First-principles data

compound & space group & method & a-axis lattice constant [angstrom] & b-axis lattice constant [angstrom] & unit cell dimension c [angstrom] & mass per unit volume [g/cm3] & average nearest-neighbor distance ⟨dNN⟩ [angstrom] & conventional unit cell angle β [deg] \\
\hline
InBiS2 & C2/c, No. 15 & r²SCAN & 17.14 & 3.657 & 6.702 & 6.352 & 2.615 & 105.0 \\